First-principles data

Task: estimate the optB86b-vdW on r2SCAN geometries result for Bi on the N site in tantalum mononitride (P-6m2) (rich limits set by the pure elements or spontaneous vacancies, ignoring other compounds) (remark: not checked against measurements).
Answer: solution energy (Ta-rich, Bi from bulk Bi) 11.04 eV and solution energy (N-rich, Bi from bulk Bi) 13.71 eV

Task: estimate the PBEsol on r2SCAN geometries result for a single interstitial V atom in a-Ta50C25N25 (relaxed from the largest voids, mean over sites) (remark: not checked against measurements; a learned potential made the glass; an estimate, as the glass settled further at some sites; the glass settled further at some sites).
Answer: solution energy (against bulk V) -1.06 eV

Q: What does PBEsol on r2SCAN geometries give for Ge on N's site in Ta4N5 (I4/m) (the lowest of the inequivalent sites) (remark: not checked against measurements)?
A: The solution energy (against bulk Ge and N2) is 5.42 eV.

Task: estimate the RPBE on rescaled r2SCAN geometries result for C bound to the Ti vacancy in pentatitanium trisilicide (P6_3/mcm) (the lowest of the inequivalent Ti sites, C next to 5 Ti, including the vacancy's formation, C taken from diamond, removed Ti referred to the pure element) (remark: not checked against measurements; a site further from the vacancy may bind it more).
Answer: solution energy (without zero-point energy) 2.24 eV

Task: estimate the r2SCAN+rVV10 on rescaled r2SCAN geometries result for P bound to the Ni vacancy in trinickel aluminide (Pm-3m) (P next to 8 Ni and 4 Al, including the vacancy's formation, P taken from PH3 with release of H2, removed Ni referred to the pure element) (remark: not checked against measurements; run without spin, though r2SCAN would give the crystal moments).
Answer: solution energy (without zero-point energy) -1.28 eV and solution energy (with zero-point energy from r2SCAN) -1.48 eV

Task: estimate the PBEsol on r2SCAN geometries result for V on Al's site in Ti2AlC (P63/mmc) (remark: not checked against measurements).
Answer: solution energy (against bulk V and bulk Al) 2.16 eV

Q: What does DFT-r2SCAN give for Ge on the Hf site in hafnium mononitride (Fm-3m) (remark: not checked against measurements)?
A: The solution energy (against bulk Ge and bulk Hf) is 5.53 eV.

Q: What does optB86b-vdW on r2SCAN geometries give for Pt on C's site in HfC (Fm-3m) (rich limits set by the pure elements or spontaneous vacancies, ignoring other compounds) (remark: not checked against measurements)?
A: The solution energy (Hf-rich, Pt from bulk Pt) is 2.55 eV and the solution energy (C-rich, Pt from bulk Pt) is 3.97 eV.

Q: What does PBE0-D3(BJ) on r2SCAN+rVV10 geometries give for one triplet O2 molecule in amorphous GeSe2 (at one cell's lowest site, centred 3.61 Å from the nearest atom of the undisturbed glass, closest contact O to Se 3.49 Å) (remark: not checked against measurements; a learned potential made the glass; the search can miss sites where the gas takes an electron or reacts)?
A: The solution energy (from the free gas, negative if bound) is -0.19 eV.

Q: What does DFT-r2SCAN give for a P interstitial defect in ditantalum nitride (P-31m) (most stable site, P takes a site of N and pushes that atom out, P next to 6 Ta, host N displaced off the lattice sites, P taken from PH3 with release of H2) (remark: not checked against measurements; the lowest interstitial has a host atom off its site, which may take a high barrier to reach; in the undisturbed crystal it would dissolve less, bind to vacancies more strongly and perhaps move faster)?
A: The solution energy (without zero-point energy) is 2.33 eV and the solution energy (with zero-point energy) is 2.18 eV.

Q: What does optB86b-vdW on r2SCAN geometries give for Mn on the N site in Ti2CN (I4_1/amd) (an ordered alloy) (remark: not checked against measurements)?
A: The solution energy (against bulk Mn and N2) is 7.38 eV.

Task: estimate the PBEsol on rescaled r2SCAN geometries result for Br bound to the Si vacancy in trimolybdenum silicide (Pm-3n) (Br next to 12 Mo, including the vacancy's formation, Br taken from Br2 gas, removed Si referred to the pure element) (remark: not checked against measurements).
Answer: solution energy (without zero-point energy) 5.08 eV and solution energy (with zero-point energy from r2SCAN) 5.09 eV

Task: estimate the PBEsol on r2SCAN geometries result for an Ag interstitial defect in hafnium (P6_3/mmc) (remark: not checked against measurements).
Answer: solution energy (against bulk Ag) 3.42 eV

Q: What does RPBE on rescaled r2SCAN geometries give for C bound to a monovacancy in tantalum metal (P4_2/mnm) (the lowest of the inequivalent Ta sites, C next to 7 Ta, host Ta displaced off the lattice sites, including the vacancy's formation, C taken from CH4 with release of H2) (remark: not checked against measurements)?
A: The solution energy (without zero-point energy) is 3.32 eV and the solution energy (with zero-point energy from r2SCAN) is 2.77 eV.

Task: estimate the RPBE on r2SCAN geometries result for Sb on Si's site in NiSi2 (Fm-3m) (remark: not checked against measurements).
Answer: solution energy (against bulk Sb and bulk Si) 1.74 eV

Task: estimate the RPBE on r2SCAN geometries result for Zn on the Si site in zirconium disilicide (Cmcm) (the lowest of the inequivalent sites, rich limits set by the pure elements or spontaneous vacancies, ignoring other compounds) (remark: not checked against measurements).
Answer: solution energy (Zr-rich, Zn from bulk Zn) -0.66 eV and solution energy (Si-rich, Zn from bulk Zn) 0.17 eV

Q: What does PBEsol on r2SCAN geometries give for Hf on W's site in WC (P-6m2) (rich limits set by the pure elements or spontaneous vacancies, ignoring other compounds) (remark: not checked against measurements; may not be converged with the cell's size)?
A: The solution energy (W-rich, Hf from bulk Hf) is 0.80 eV and the solution energy (C-rich, Hf from bulk Hf) is 0.31 eV.

Q: What does DD-PBE0 on r2SCAN geometries give for an extra Ir atom in amorphous sp²-bonded BN (charge +2, Fermi level at mid-gap, mean over cells' lowest sites) (remark: not checked against measurements; the glass is a bond-switching model; the glass settled further in some cells; an electronic state is unsure; this method may prefer other sites)?
A: The solution energy (against a free Ir atom) is -2.72 eV.

Q: What does PBEsol on r2SCAN geometries give for Ge on the Ti site in titanium monocarbide (Fm-3m) (remark: not checked against measurements)?
A: The solution energy (against bulk Ge and bulk Ti) is 5.99 eV.

Q: What does PBEsol on r2SCAN geometries give for La on the Ni site in nickel monoaluminide (Pm-3m) (remark: not checked against measurements; may not be converged with the cell's size)?
A: The solution energy (against bulk La and bulk Ni) is 5.72 eV.

Task: estimate the DFT-r2SCAN result for Al on the Si site in trinickel silicide (Pm-3m) (rich limits set by the pure elements or spontaneous vacancies, ignoring other compounds) (remark: not checked against measurements).
Answer: solution energy (Ni-rich, Al from bulk Al) -1.69 eV and solution energy (Si-rich, Al from bulk Al) 0.05 eV

Task: estimate the rev-vdW-DF2 on r2SCAN+rVV10 geometries result for one Ne atom in amorphous-phase GeS2 (at one cell's lowest site, centred 3.13 Å from the nearest atom of the undisturbed glass, closest contact Ne to S 3.15 Å) (remark: not checked against measurements; a learned potential made the glass).
Answer: solution energy (from the free gas, negative if bound) -0.06 eV

Task: estimate the PBE0-D3(BJ) on r2SCAN+rVV10 geometries result for one Ne atom in amorphous-phase ZrSiO4 (at one cell's lowest site, centred 2.81 Å from the nearest atom of the undisturbed glass, closest contact Ne to O 2.83 Å) (remark: not checked against measurements; a learned potential made the glass).
Answer: solution energy (from the free gas, negative if bound) -0.07 eV

Task: estimate the PBEsol on rescaled r2SCAN geometries result for Cl bound to the C vacancy in vanadium aluminum carbide (P6_3/mmc) (Cl next to 6 V, including the vacancy's formation, Cl taken from Cl2 gas, removed C referred to the pure element) (remark: not checked against measurements).
Answer: solution energy (without zero-point energy) 3.33 eV and solution energy (with zero-point energy from r2SCAN) 3.39 eV

Task: estimate the RPBE on r2SCAN geometries result for Mo on the Si site in titanium silicocarbide (P6_3/mmc) (remark: not checked against measurements).
Answer: solution energy (against bulk Mo and bulk Si) 1.68 eV

Task: estimate the PBEsol on r2SCAN geometries result for Cu on the Os site in OsAl (Pm-3m) (remark: not checked against measurements).
Answer: solution energy (against bulk Cu and bulk Os) 0.06 eV

Q: What does optB86b-vdW on r2SCAN geometries give for Sn on the Si site in ruthenium monosilicide (Pm-3m) (rich limits set by the pure elements or spontaneous vacancies, ignoring other compounds) (remark: not checked against measurements)?
A: The solution energy (Ru-rich, Sn from bulk Sn) is 1.57 eV and the solution energy (Si-rich, Sn from bulk Sn) is 2.18 eV.

Task: estimate the RPBE on rescaled r2SCAN geometries result for P bound to a monovacancy in aluminum (Fm-3m) (P next to 12 Al, including the vacancy's formation, P taken from P2 gas) (remark: not checked against measurements).
Answer: solution energy (without zero-point energy) -0.05 eV and solution energy (with zero-point energy from r2SCAN) -0.06 eV

Task: estimate the RPBE on r2SCAN geometries result for Ge on the Ni site in Ni2Al3 (P-3m1) (remark: not checked against measurements).
Answer: solution energy (against bulk Ge and bulk Ni) 2.00 eV

Task: estimate the PBEsol on rescaled r2SCAN geometries result for interstitial P in NbSi2 (P6222) (most stable site, P next to 4 Si and 4 Nb, P taken from P2 gas) (remark: not checked against measurements).
Answer: solution energy (without zero-point energy) 1.82 eV and solution energy (with zero-point energy from r2SCAN) 1.86 eV

Q: What does PBEsol on r2SCAN geometries give for an added Ag atom in a-SiN:H (H content 20 at.%) (charge 0, mean over cells' lowest sites) (remark: not checked against measurements; the glass is a bond-switching model; the glass settled further in some cells)?
A: The solution energy (against bulk Ag) is 2.17 eV and the solution energy (against a free Ag atom) is -0.92 eV.

Task: estimate the r2SCAN+rVV10 result for one Ar atom in silicon-rich hydrogenated amorphous silicon nitride (SiN:H) with 13% H (modelled as Si52N56H16) (at one cell's lowest site, centred 2.57 Å from the nearest atom of the undisturbed glass, closest contact Ar to H 2.66 Å) (remark: not checked against measurements; the glass is a bond-switching model).
Answer: solution energy (from the free gas, negative if bound) -0.20 eV and zero-point correction to the solution energy 0.02 eV